Computed values

With mBJ, we obtain for a Ga dopant on a Ni site (Ga_Ni) in Mg4NiO5 (magnesium nickel oxide) in C2/m (on 1 of 5 sublattice sites) a net spin moment of the cell of 7.006 μB and a largest spin moment on one atom of 1.635 μB.
Calculations on a Rb dopant on a Ba site (Rb_Ba) in cubic perovskite BaNbO3 (on 1 of 8 sublattice sites) with optPBE-vdW yield a density of states within about 0.4 eV of the Fermi level of 0.271 states/eV per atom.
With AM05, we obtain for an Ag dopant on a Cu site (Ag_Cu) in Cu3Ge (copper germanide) in P63/mmc (on 1 of 18 sublattice sites) (remark: doubtful: it includes the strain energy of another functional's geometry) a substitution energy of 0.56 eV.
Measurements on undoped O3W (P21/c) find a band gap of 2.6 eV (bulk). Calculations on a Cu dopant on a W site (Cu_W) in cubic O3W (25% Cu doping) with HSE06 yield a calculated widest gap near the Fermi level of 2.057 eV.